crystal, symmetry, system, method, N(E) within ~0.2 eV of EF [states/eV per atom]
PbCdSTe, P4/mmm, at 1 GPa, revPBE, 0.139